Simulation summary

## tetragonal MgZn3Se4 (I-42m, #121)
r²SCAN+rVV10 results
bulk modulus B_0: 63 GPa